crystal  symmetry  system  functional  remark  result
Ti5Si3  I4/mcm  Ge substituting for Si (10-fold site), 1 in 12  r²SCAN  -  a 6.548 Å; lattice parameter c 11.46 Å; mean distance between the dopant and its 10 nearest neighbours 2.752 Å; change in cell volume per atom 0.326 %
Pb3SnSSe3  Pmm2  P substituting for Se (site 2 of 3), 1 in 12  HSE06  doubtful: it includes the strain energy of another functional's geometry  substitution energy E<sub>sub</sub> 1.78 eV
barium calcium zinc arsenide (BaCaZnAs<sub>2</sub>)  Cmc2<sub>1</sub>, no. 36  -  PET-MAD-S 1.6 (machine-learned potential)  -  minimum optical phonon frequency ω<sub>min</sub> at the Γ point (imaginary modes negative) 64.53 1/cm
scandium manganese ruthenium silicide (ScMnRuSi<sub>2</sub>)  I-4m2, no. 119  -  r²SCAN+rVV10  doubtful: it includes the strain energy of another functional's geometry  E<sub>form</sub> -0.77 eV per atom